First-principles data

Calculations on tetragonal Rh$_{4}$Pt$_{2}$In$_{2}$B (space group I4/mmm) with DFT-r2SCAN yield an ε$_{2}$^inter(0.5 eV) of 65, an ε$_{2}$^inter(0.75 eV) of 38, an ε$_{2}$^inter(1 eV) of 27, an ε$_{2}$^inter(1.25 eV) of 32, an ε$_{2}$^inter(1.5 eV) of 41 and an ε$_{2}$^inter(2 eV) of 27.

With DFT-r2SCAN, we obtain for La2Cu3AgAs4 (space group P-4m2) an ε$_{2}$^inter(3 eV) of 15 and an ε$_{2}$^inter(5 eV) of 7.9.